Calculated properties

TiCu–SiGe(110) interface by r²SCAN with HSE06 band edges (remark: this method failed its lab check) → n-type Schottky barrier 0.45 eV, p-type Schottky barrier 0.59 eV
TaIr–ZnSe(001) interface by r²SCAN with HSE06 band edges (remark: this method failed its lab check) → n-type Schottky barrier 1.48 eV, p-type Schottky barrier 0.81 eV
SrRuO3(010) (Pnma)/GaAs(100) (F-43m) interface by r²SCAN+rVV10 with HSE06 band edges (remark: this method failed a lab check: a barrier's change between two metals on one substrate) → n-type Schottky barrier 0.72 eV, p-type Schottky barrier 0.59 eV
TaN(100) (Fm-3m)/ZrO2(111) (Fm-3m) interface by r²SCAN+rVV10 with HSE06 band edges (remark: this method failed a lab check: a barrier's change between two metals on one substrate) → n-type Schottky barrier 0.24 eV, p-type Schottky barrier 4.76 eV